Calculated properties

the Cd2PI (11-20) surface (space group P3m1) (film thickness 4.3 Å) was studied in PBE (remark: doubtful: it includes the strain energy of another functional's geometry), where its specific surface energy equals 0.22 J m⁻².

the tetragonal lanthanum dicarbide (110) surface (film thickness 14.0 Å) was studied in PBE, where its specific surface energy equals 0.54 J m⁻².

The (001) surface of bcc Fe (space group Im-3m) (21.2 Å film) was studied in MEAM (force field), where its specific surface energy equals 2.51 J m⁻². As measured, Fe (Im-3m) has a mean surface energy of 1.95 J/m² (in ultra high vacuum or helium).

the InGaAl2N4 (100) surface (space group I-4) (film thickness 4.6 Å) was studied in PET-OMat-S (machine-learned potential), where its specific surface energy equals 2.04 J m⁻².

the GeZrO4 (010) surface (space group Cmmm) (film thickness 10.0 Å) was studied in rigid-ion Morse (force field), where its specific surface energy equals 2.19 J m⁻².

The (11-20) surface of Pb3Sn2SSe4 (space group R3m) (4.2 Å film) was studied in r²SCAN, where its specific surface energy equals 0.17 J m⁻².

Within PET-MAD-S 1.6 (machine-learned potential), the (110) surface of WGeSi (space group I4mm) (4.6 Å film) is found to have a specific surface energy of 1.90 J m⁻².

Within PBE, the Pb3Si5 (11-20) surface (space group R3m) (film thickness 4.3 Å) is found to have a specific surface energy of 0.51 J m⁻².

the t-zirconium dioxide (100) surface (film thickness 5.4 Å) was studied in SevenNet-l3i5 (machine-learned potential), where its specific surface energy equals 1.53 J m⁻². Experimentally, ZrO2 (tetragonal, P42/nmc) has a mean surface energy of 0.9 J/m² (powder, nanostructure, surface enthalpy, nanocrystalline, area from XRD crystallite size, oxide melt solution calorimetry).

Within PET-MAD-S 1.6 (machine-learned potential), the (110) surface of zinc-blende HgSe (space group F-43m) (6.6 Å film) is found to have a specific surface energy of 0.25 J m⁻².

the In2BAs3 (11-20) surface (space group P3m1) (film thickness 4.1 Å) was studied in PET-OMat-S (machine-learned potential), where its specific surface energy equals 0.14 J m⁻².

Within PBEsol, the (11-20) facet of nickel trialuminide (NiAl3) (space group R-3m) (film thickness 8.5 Å) is found to have a specific surface energy of 1.43 J m⁻².

the beta-ruthenium tetraphosphide (001) surface (space group P-1) (film thickness 18.6 Å) was studied in PBEsol, where its specific surface energy equals 1.71 J m⁻².

the ScInN2 (110) surface (space group P4/mmm) (film thickness 4.6 Å) was studied in CHGNet 0.3.0 (machine-learned potential), where its specific surface energy equals 0.35 J m⁻².

The (100) surface of In4GaAs2Bi3 (space group I-4m2) (4.6 Å film) was studied in PBE, where its specific surface energy equals 0.24 J m⁻².

the Ga2NAs (11-20) surface (space group P3m1) (film thickness 3.6 Å) was studied in r²SCAN (remark: doubtful: it includes the strain energy of another functional's geometry), where its specific surface energy equals 0.12 J m⁻².

Within PET-OMAD-S (machine-learned potential), the Pb4SnS5 (100) surface (space group I4/mmm) (film thickness 6.3 Å) is found to have a specific surface energy of 0.62 J m⁻².

the In2NP (11-20) surface (space group P3m1) (film thickness 9.7 Å) was studied in SCAN (remark: doubtful: it includes the strain energy of another functional's geometry), where its specific surface energy equals 0.47 J m⁻².

The (010) facet of cesium triiodide (CsI3) (space group Pnma) (film thickness 17.0 Å) was studied in SCAN (remark: doubtful: it includes the strain energy of another functional's geometry), where its specific surface energy equals 0.07 J m⁻².

The (010) surface of rammelsbergite (NiAs2) (space group Pnnm) (14.4 Å film) was studied in PBE (remark: doubtful: it includes the strain energy of another functional's geometry), where its specific surface energy equals 0.93 J m⁻².

The (100) surface of ScGaO3 (space group C2/m) (18.8 Å film) was studied in PBEsol, where its specific surface energy equals 0.61 J m⁻².

Within LDA, the InAl2NP2 (11-20) surface (space group P3m1) (film thickness 5.6 Å) (remark: doubtful: it includes the strain energy of another functional's geometry) is found to have a specific surface energy of 0.73 J m⁻².

The (101) surface of C16 Zr2Ni (space group I4/mcm) (4.1 Å film) was studied in PET-OMAD-S (machine-learned potential), where its specific surface energy equals 1.78 J m⁻².

the cubic potassium fluorosilicate (110) surface (space group Fm-3m) (film thickness 8.8 Å) was studied in PBE, where its specific surface energy equals 0.18 J m⁻².

Within SevenNet-0 (machine-learned potential), the MgZnF4 (100) surface (space group Cmmm) (film thickness 10.1 Å) is found to have a specific surface energy of 0.47 J m⁻².

the Mo3Ge2Si4 (001) surface (space group C2/m) (film thickness 18.6 Å) was studied in PET-OMat-S (machine-learned potential), where its specific surface energy equals 1.65 J m⁻².

Within PBEsol, the InGa2As3 (100) surface (space group Imm2) (film thickness 8.1 Å) (remark: doubtful: it includes the strain energy of another functional's geometry) is found to have a specific surface energy of 0.61 J m⁻².

Within PET-OMat-S (machine-learned potential), the CrMnAlSb (001) surface (space group P21) (film thickness 5.0 Å) is found to have a specific surface energy of 0.82 J m⁻².

Within SevenNet-0 (machine-learned potential), the (010) surface of Ti9Se2 (space group Pbam) (7.7 Å film) is found to have a specific surface energy of 1.22 J m⁻².

the Pt2Mo-type VNi2 (001) surface (film thickness 11.4 Å) was studied in PBE, where its specific surface energy equals 2.67 J m⁻².

The (11-20) surface of CuCrS2 (space group R3m) (5.3 Å film) was studied in LDA+U (remark: doubtful: it includes the strain energy of another functional's geometry), where its specific surface energy equals 0.95 J m⁻².

Within LDA, the (111) facet of auricupride (AuCu3) (film thickness 8.6 Å) (remark: doubtful: it includes the strain energy of another functional's geometry) is found to have a specific surface energy of 1.59 J m⁻².